Calculated properties

compound; space group; theory; result
Rb2ZrBi2; Ibam; r2SCAN+rVV10; "Rb 4p orbital occupancy per atom 6.0; band center ε_4p − E_VBM of occupied Rb states -12.18 eV; Zr 4d orbital occupancy per atom 2.8; band center ε_4d − E_VBM of occupied Zr states -1.66 eV; Bi 6s orbital occupancy per atom 1.7; band center ε_6s − E_VBM of occupied Bi states -10.16 eV"
ordered Cs0.5Rb0.5TlF2; P2/m; DFT (r2SCAN); "Tl 6p orbital occupancy per atom 0.5; band center ε_6p − E_VBM of occupied Tl states -2.72 eV; F 2p orbital occupancy per atom 5.7; band center ε_2p − E_VBM of occupied F states -2.06 eV"
ordered BaZr0.75Ti0.25O3; I4mm; DFT (r2SCAN); "Ba 5p orbital occupancy per atom 5.9; band center ε_5p − E_VBM of occupied Ba states -10.55 eV; Zr 4d orbital occupancy per atom 1.9; band center ε_4d − E_VBM of occupied Zr states -2.89 eV; Ti 3d orbital occupancy per atom 2.0; band center ε_3d − E_VBM of occupied Ti states -2.63 eV"
Cs2NaMn(CN)6; P21/c; DFT (r2SCAN); "N 2p orbital occupancy per atom 3.6; band center ε_2p − E_VBM of occupied N states -3.69 eV"
MnNb3Te6; P6_322; r2SCAN+rVV10; "Te 5p orbital occupancy per atom 4.3; band center ε_5p − EF of occupied Te states -3.27 eV"
SrY2Pt9; R-3m; DFT (r2SCAN); "Y 4d orbital occupancy per atom 2.0; band center ε_4d − EF of occupied Y states -3.38 eV; Pt 5d orbital occupancy per atom 9.0; band center ε_5d − EF of occupied Pt states -3.43 eV"
CaRh4Zn8; I4/mmm; DFT (r2SCAN); "Rh 4d orbital occupancy per atom 8.8; band center ε_4d − EF of occupied Rh states -2.35 eV; Zn 3d orbital occupancy per atom 10; band center ε_3d − EF of occupied Zn states -7.34 eV"
YAs3S6; P2_1/m; r2SCAN+rVV10; "Y 4d orbital occupancy per atom 1.8; As 4s orbital occupancy per atom 1.9; band center ε_4s − E_VBM of occupied As states -10.33 eV; As 4p orbital occupancy per atom 2.6; S 3p orbital occupancy per atom 4.5; band center ε_3p − E_VBM of occupied S states -2.93 eV"
Ba4NdMn3O12; R-3m; r2SCAN+U; "Ba 5p orbital occupancy per atom 5.9; band center ε_5p − EF of occupied Ba states -10.78 eV; Nd 5d orbital occupancy per atom 1.4; band center ε_5d − EF of occupied Nd states -2.63 eV; Mn 3d orbital occupancy per atom 4.8; band center ε_3d − EF of occupied Mn states -3.47 eV"
FrNaH2; P4/nmm; DFT (r2SCAN); "H 1s orbital occupancy per atom 1.6; band center ε_1s − E_VBM of occupied H states -0.89 eV"
Ti2CuSb3; P-4m2; DFT (r2SCAN); "Sb 5p orbital occupancy per atom 3.6; band center ε_5p − EF of occupied Sb states -3.02 eV"
C13H18ClNO2; P-1; r2SCAN+rVV10; "N 2p orbital occupancy per atom 4.0; band center ε_2p − E_VBM of occupied N states -6.75 eV; Cl 3p orbital occupancy per atom 5.1; band center ε_3p − E_VBM of occupied Cl states -3.24 eV"
In2Ti3Se6; P-1; DFT (r2SCAN); "In 5s orbital occupancy per atom 1.7; band center ε_5s − EF of occupied In states -3.93 eV; In 5p orbital occupancy per atom 1.1; Ti 3d orbital occupancy per atom 2.7; band center ε_3d − EF of occupied Ti states -2.60 eV; Se 4p orbital occupancy per atom 4.6"
PdSc6Se3S2; C2/m; DFT (r2SCAN); "S 3p orbital occupancy per atom 4.8; band center ε_3p − EF of occupied S states -5.64 eV"
NdPtAl; Pnma; DFT (r2SCAN); "Nd 5d orbital occupancy per atom 2.2; band center ε_5d − EF of occupied Nd states -2.71 eV; Pt 5d orbital occupancy per atom 9.0; band center ε_5d − EF of occupied Pt states -3.83 eV; Al 3p orbital occupancy per atom 2.1; band center ε_3p − EF of occupied Al states -2.93 eV"
NaCu3TiSe4; P-43m; DFT (r2SCAN); "Cu 3d orbital occupancy per atom 9.8; band center ε_3d − E_VBM of occupied Cu states -1.88 eV; Ti 3d orbital occupancy per atom 2.9; band center ε_3d − E_VBM of occupied Ti states -2.68 eV; Se 4p orbital occupancy per atom 4.8; band center ε_4p − E_VBM of occupied Se states -3.35 eV"
La2Rh4PtGe3; P-4m2; DFT (r2SCAN); "La 5d orbital occupancy per atom 2.0; band center ε_5d − EF of occupied La states -2.79 eV; La 4f orbital occupancy per atom 0.2; band center ε_4f − EF of occupied La states -1.98 eV; Rh 4d orbital occupancy per atom 8.4; band center ε_4d − EF of occupied Rh states -2.71 eV"
NaMg2(SeO3)2(OH); Pnma; DFT (r2SCAN); "H 1s orbital occupancy per atom 0.3; band center ε_1s − E_VBM of occupied H states -5.43 eV; Se 4p orbital occupancy per atom 2.1; band center ε_4p − E_VBM of occupied Se states -4.53 eV; O 2p orbital occupancy per atom 5.1; band center ε_2p − E_VBM of occupied O states -2.41 eV"
ZrNbHgC; P-3m1; DFT (r2SCAN); "Zr 4d orbital occupancy per atom 3.0; band center ε_4d − EF of occupied Zr states -2.37 eV; Nb 4d orbital occupancy per atom 4.2; band center ε_4d − EF of occupied Nb states -2.82 eV; Hg 5d orbital occupancy per atom 9.9; band center ε_5d − EF of occupied Hg states -7.36 eV"
Sr2Cu3AuSn4; P-4m2; DFT (r2SCAN); "Cu 3d orbital occupancy per atom 9.8; band center ε_3d − EF of occupied Cu states -3.16 eV; Au 5d orbital occupancy per atom 9.7; band center ε_5d − EF of occupied Au states -5.05 eV; Sn 5s orbital occupancy per atom 1.6; band center ε_5s − EF of occupied Sn states -7.40 eV"
Ta3WB4; Pm; DFT (r2SCAN); "Ta 5d orbital occupancy per atom 4.0; band center ε_5d − EF of occupied Ta states -3.84 eV; W 5d orbital occupancy per atom 4.9; band center ε_5d − EF of occupied W states -3.92 eV; B 2p orbital occupancy per atom 2.5; band center ε_2p − EF of occupied B states -5.32 eV"
Nb5Ru6In; P2/m; DFT (r2SCAN); "In 5p orbital occupancy per atom 2.3; band center ε_5p − EF of occupied In states -3.83 eV"
BaLaAgO3; P2_1/m; DFT (r2SCAN); "Ag 4d orbital occupancy per atom 9.7; band center ε_4d − E_VBM of occupied Ag states -2.57 eV; Ba 5p orbital occupancy per atom 5.9; band center ε_5p − E_VBM of occupied Ba states -10.84 eV; La 5d orbital occupancy per atom 1.2; band center ε_5d − E_VBM of occupied La states -1.81 eV"
KUO3Br; Cmcm; DFT (r2SCAN); "O 2p orbital occupancy per atom 4.4; band center ε_2p − E_VBM of occupied O states -2.68 eV; Br 4p orbital occupancy per atom 5.5; band center ε_4p − E_VBM of occupied Br states -1.33 eV"
Ca2Zn7F18; P-1; DFT (r2SCAN); "Zn 3d orbital occupancy per atom 10; band center ε_3d − E_VBM of occupied Zn states -2.86 eV; F 2p orbital occupancy per atom 5.8; band center ε_2p − E_VBM of occupied F states -2.55 eV"
Ta2Mn5AlB2; P4/mbm; DFT (r2SCAN); "Ta 5d orbital occupancy per atom 4.0; band center ε_5d − EF of occupied Ta states -2.93 eV; Mn 3d orbital occupancy per atom 5.9; band center ε_3d − EF of occupied Mn states -2.41 eV; Al 3p orbital occupancy per atom 2.5; band center ε_3p − EF of occupied Al states -3.58 eV"
BaGa2Sn6; P4/mmm; DFT (r2SCAN); "Ba 5p orbital occupancy per atom 6.0; band center ε_5p − EF of occupied Ba states -14.04 eV; Ga 4s orbital occupancy per atom 1.3; band center ε_4s − EF of occupied Ga states -6.29 eV; Ga 4p orbital occupancy per atom 2.3; band center ε_4p − EF of occupied Ga states -3.36 eV"
La8Ir3AuTe4; R-3m; r2SCAN+rVV10; "La 5d orbital occupancy per atom 2.0; band center ε_5d − EF of occupied La states -2.61 eV; La 4f orbital occupancy per atom 0.2; band center ε_4f − EF of occupied La states -2.15 eV; Ir 5d orbital occupancy per atom 8.1; band center ε_5d − EF of occupied Ir states -2.48 eV"
TlI2Br6; C2/c; r2SCAN+rVV10; "Tl 6s orbital occupancy per atom 1.2; band center ε_6s − EF of occupied Tl states -6.23 eV; Tl 6p orbital occupancy per atom 1.4; I 5p orbital occupancy per atom 4.6; band center ε_5p − EF of occupied I states -2.31 eV; Br 4p orbital occupancy per atom 5.2"
EuPt4Hg; F-43m; DFT (r2SCAN); "Eu 5d orbital occupancy per atom 2.2; band center ε_5d − EF of occupied Eu states -3.26 eV; Eu 4f orbital occupancy per atom 6.7; band center ε_4f − EF of occupied Eu states -0.31 eV; Pt 5d orbital occupancy per atom 9.0; band center ε_5d − EF of occupied Pt states -2.97 eV"
Cs3La2BiSe6; C2/m; r2SCAN+rVV10; "Cs 5p orbital occupancy per atom 6.0; band center ε_5p − E_VBM of occupied Cs states -7.93 eV; La 5d orbital occupancy per atom 1.7; La 4f orbital occupancy per atom 0.2; band center ε_4f − E_VBM of occupied La states -0.55 eV; Bi 6s orbital occupancy per atom 2.0"
BaSr2MnSe4; Cmcm; r2SCAN+rVV10; "Ba 5p orbital occupancy per atom 6.0; band center ε_5p − E_VBM of occupied Ba states -12.74 eV; Mn 3d orbital occupancy per atom 5.4; band center ε_3d − E_VBM of occupied Mn states -2.57 eV; Se 4p orbital occupancy per atom 5.4; band center ε_4p − E_VBM of occupied Se states -1.61 eV"